Computed values

Formula & Space group & Case & Theory & Remark & Result \\
\hline
I2Mg2Se & R-3m & - & r2SCAN+rVV10 & - & hole effective mass m_h* harmonically averaged over directions 0.623 m0 \\
HfVO4 & Pmmm & - & HSE & - & maximum local spin moment 0.939 μ_B \\
Cu2Te & C2/m & neutral Te interstitial, 24-atom cell, Cu-rich & LDA & doubtful: it includes the strain energy of another functional's geometry & E_form 1.37 eV \\
Mg2CuGa8 & Cmmm & Zn substituting for Ga (site 2 of 3), 1 in 24 & GGA-PBEsol & - & DOS within ~0.4 eV of E_F 0.351 states/eV per atom \\
BiKSTe & R3m & neutral Bi_S defect, 28-atom cell, μ_i = μ_i(pure element) & GGA-PBEsol & - & E_form 2.57 eV \\
ruthenium platinum phosphide RuPtP & F-43m & - & LDA & - & DOS within ~0.2 eV of E_F 0.345 states/eV per atom; average Fermi velocity 8.441 10⁵ m/s \\
intermetallic PtCu2 & I4_1/amd & (001) surface, d_slab = 16.7 Å & optB88-vdW & - & DOS within ~0.2 eV of E_F 0.472 states/eV per atom \\
intermetallic Y4AgIn & P4/mmm & Pd_Ag defect, 1 out of 4 & MS-PBEl & doubtful: it includes the strain energy of another functional's geometry & substitutional energy -0.94 eV \\
Rb3PtH5 & P4/mbm & neutral H vacancy (6-fold site), 36-atom cell, from the pure elements & HSE & doubtful: it includes the strain energy of another functional's geometry & E_form 1.05 eV \\
copper zinc hafnium sulfide Cu2ZnHfS4 & P-42m & - & LDA & - & formation energy per atom -0.95 eV atom⁻¹ \\
Y2Zn3Ge & Fmmm & - & r²SCAN & - & DOS within ~0.4 eV of E_F 0.488 states/eV per atom \\
manganese gallium boride MnGaB & Cmmm & (110) surface, d_slab = 11.1 Å & HSE & - & work function Φ 4.44 eV \\
Ga8As5Sb3 & Pmm2 & neutral As-on-Ga antisite (site 1 of 6), 32-atom cell & r²SCAN & - & cell spin magnetic moment 0.072 μ_B; maximum local spin moment 0.011 μ_B \\
vanadium rhodium carbide V2RhC & P6_3/mmc & (11-20) surface, d_slab = 4.2 Å & r²SCAN & - & DOS within ~0.2 eV of E_F 0.804 states/eV per atom \\
SrPdSb & P-6m2 & (11-20) surface, 11.3 Å film & r²SCAN & - & ⟨d_NN⟩ 2.829 Å; film thickness t from the outermost nuclear positions 9.457 Å; shortest nearest-neighbor distance 2.559 Å \\
cesium barium cadmium arsenide Cs2BaCdAs2 & P-4m2 & - & PET-OMAD-S+D3(BJ) (machine-learned potential) & - & bulk modulus B 25 GPa \\
In3Ga2P5 & C2 & (100) surface, 18.0 Å film & GGA-PBEsol & - & E_surf 1.10 J m⁻² \\
Ga3Al2P4Sb & Imm2 & (010) surface, 4.0 Å film & r2SCAN+rVV10 & - & electron affinity χ 3.64 eV \\
F4K2O2Ru & C2/m & N_O defect, 1 out of 8 & r2SCAN+rVV10 & - & cell spin magnetic moment 1 μ_B \\
intermetallic ZrCu2Sn & P6_3/mmc & (10-10) surface, d_slab = 3.7 Å & HSE12s & - & computed E_g 0.00 eV \\
Ba2SrCa & F-43m & Sc substituting for Ca, 1 in 8 & r²SCAN & - & substitutional energy 1.14 eV \\
intermetallic Hf3Ti2In & Cmmm & (010) surface, d_slab = 13.2 Å & SOGGA & - & work function Φ 4.04 eV \\
cesium rubidium silver bromide CsRbAg2Br6 & I-4m2 & - & GGA-PBEsol & - & DOS within ~0.4 eV of E_F 0.243 states/eV per atom; E_mix (ref. RbAgBr3 and CsAgBr3, both I4/m) 0.456 meV per atom \\
In6GaN7 & R-3 & neutral In vacancy, 28-atom cell, from the pure elements & SevenNet-0 (machine-learned potential) & - & E_form 0.46 eV \\